Within Tersoff (force field), wurtzite GaN [P63mc] (+3% biaxial strain in the (0001) plane, other dimensions held) is found to have an energy relative to the unstrained cell of 29.95 meV/atom and a mean in-plane stress, positive in tension of 13.14 GPa.
Within LDA, MgZn3Se4 [P3m1] (biaxial ε_∥ = +3%, (0001) plane) is found to have an energy relative to the unstrained cell of 14.59 meV/atom and a mean in-plane stress, positive in tension of 3.413 GPa.
FeNi2 [Cmmm] (biaxial ε_∥ = +1.5%, (100) plane) was studied in PET-OMat-S (machine-learned potential), where its energy relative to the unstrained cell equals 3.075 meV/atom and its mean in-plane stress, positive in tension equals 2.842 GPa.
TiO2 [P3_221] (biaxial ε_∥ = +1.6%, (0001) plane) was studied in LAK, where its energy relative to the unstrained cell equals 1.601 meV/atom and its mean in-plane stress, positive in tension equals 1.066 GPa.
Mg2LaNi9 [R-3m] ((0001) plane strained biaxially by +1%, remaining dimensions unchanged) was studied in PET-OMat-S (machine-learned potential), where its energy relative to the unstrained cell equals 2.407 meV/atom and its mean in-plane stress, positive in tension equals 2.761 GPa.
L11 NiCu [R-3m] (-0.8% uniaxial strain along [1-100]) was studied in EAM (force field), where its energy relative to the unstrained cell equals 0.433 meV/atom and its uniaxial stress, positive in tension equals -1.501 GPa.
Within PET-MAD-S 1.6 (machine-learned potential), a sheet of GaS (+0.5% uniaxial strain in its plane, at right angles to a shortest lattice vector) is found to have an energy relative to the unstrained cell of 0.384 meV/atom and a uniaxial stress, positive in tension of 0.404 N/m.
K2TaNbO6 [Pm] (biaxial ε_∥ = -2.25%, (001) plane) was studied in r2SCAN, where its energy relative to the unstrained cell equals 12.85 meV/atom and its mean in-plane stress, positive in tension equals -7.417 GPa.
TaNbN2 [C2] (biaxial ε_∥ = +1%, (010) plane) was studied in PET-MAD-S 1.6 (machine-learned potential), where its energy relative to the unstrained cell equals 3.689 meV/atom and its mean in-plane stress, positive in tension equals 5.141 GPa.
Within PET-OMat-S (machine-learned potential), 15R-SiC (biaxial ε_∥ = -0.5%, (0001) plane) is found to have an energy relative to the unstrained cell of 0.957 meV/atom and a mean in-plane stress, positive in tension of -2.958 GPa.
GeSi2 [I-4m2] (+0.5% biaxial strain in the (001) plane) was studied in MACE-MPA-0 (machine-learned potential), where its energy relative to the unstrained cell equals 0.393 meV/atom and its mean in-plane stress, positive in tension equals 0.591 GPa.
Within PET-OMat-S (machine-learned potential), Ag5In3Sb4 [Pmm2] (+1.8% shear strain between [001] and [010]) is found to have an energy relative to the unstrained cell of 0.401 meV/atom and a shear stress of 0.258 GPa.
Within GFN1-xTB (tight binding), an atomically thin sheet of WMoS4 (under an in-plane biaxial strain of -1.5%) is found to have an energy relative to the unstrained cell of 5.332 meV/atom and a mean in-plane stress, positive in tension of -1.949 N/m.
BeGeP2 [I-42d] (-3% uniaxial strain along [001]) was studied in RPBE, where its energy relative to the unstrained cell equals 6.317 meV/atom and its uniaxial stress, positive in tension equals -3.602 GPa.
NbTi3C4 [Pmmm] (biaxial ε_∥ = +2.4%, (001) plane) was studied in GFN1-xTB (tight binding), where its energy relative to the unstrained cell equals 16.26 meV/atom and its mean in-plane stress, positive in tension equals 11.08 GPa.
Hf3N2 [R3m] (biaxial ε_∥ = +1.5%, (0001) plane) was studied in MACE-MPA-0 (machine-learned potential), where its energy relative to the unstrained cell equals 8.084 meV/atom and its mean in-plane stress, positive in tension equals 6.077 GPa.
Mg3Ir [P63/mmc] (+1.5% biaxial strain in the (0001) plane) was studied in PET-OMat-S (machine-learned potential), where its energy relative to the unstrained cell equals 4.238 meV/atom and its mean in-plane stress, positive in tension equals 2.340 GPa.
AlB2-type YB2 (biaxial ε_∥ = +1%, (0001) plane) was studied in PET-MAD-S 1.6 (machine-learned potential), where its energy relative to the unstrained cell equals 2.600 meV/atom and its mean in-plane stress, positive in tension equals 3.373 GPa.
Within MACE-MPA-0 (machine-learned potential), NaBa3BiO6 [R-3c] (+2% uniaxial deformation along [1-100]) is found to have an energy relative to the unstrained cell of 1.926 meV/atom and a uniaxial stress, positive in tension of 1.718 GPa.
Within SevenNet-l3i5+D3(BJ) (machine-learned potential), RbAlO2 [Pna21] (-3% biaxial strain in the (001) plane) (remark: doubtful) is found to have an energy relative to the unstrained cell of 10.97 meV/atom and a mean in-plane stress, positive in tension of -3.213 GPa.
Within PET-MAD-S 1.6 (machine-learned potential), an atomically thin sheet of Hg6Si2O7 (-1.2% uniaxial strain along the shortest lattice vector) is found to have an energy relative to the unstrained cell of 0.254 meV/atom and a uniaxial stress, positive in tension of -0.187 N/m.
Within r2SCAN, Ba2ZrTiO6 [Fm-3m] (biaxial ε_∥ = +2%, (001) plane) is found to have an energy relative to the unstrained cell of 11.31 meV/atom and a mean in-plane stress, positive in tension of 6.330 GPa.
Al2AsSb [R3m] (strained +4.5% in shear between [1-100] and [0001]) was studied in PET-OMat-S+D3(BJ) (machine-learned potential), where its energy relative to the unstrained cell equals 4.445 meV/atom and its shear stress equals 1.220 GPa.
Within RPBE, Mg2ZnCdO4 [P-4m2] (+2% uniaxial strain along [110], other dimensions held) is found to have an energy relative to the unstrained cell of 2.154 meV/atom and a uniaxial stress, positive in tension of 2.522 GPa.